Q: What does WC give for SrLi2Se2 in P-3m1?
A: The stiffness matrix element C13 is 23.67 GPa, the stiffness matrix element C33 is 76.76 GPa, the stiffness matrix element C44 is 29.53 GPa, the Poisson's ratio (Voigt–Reuss–Hill average) is 0.220, the longitudinal sound speed in the polycrystalline material is 4.441 km s⁻¹ and the polycrystalline transverse sound velocity is 2.660 km s⁻¹.

Task: estimate the r2SCAN result for Ni8Fe3Mn in Fmmm (+4.5% shear, axes [001] and [010]).
Answer: net spin moment 1.53 μB/atom

Q: What does LDA give for Cr2MgCl6 in C2/m?
A: The calculated band-gap energy is 0.00 eV.

Q: What does r2SCAN give for Li3AsO4 in P-43n?
A: The photon energy at which the absorption coefficient reaches 10 μm⁻¹ is 5.662 eV, the reflectance at 589 nm is 7.224 %, the real part of the complex refractive index at 589 nm is 1.735, the Im(ñ) at 589 nm is 0.000, the real part of the complex refractive index at 193 nm is 2.104 and the Im(ñ) at 193 nm is 0.321.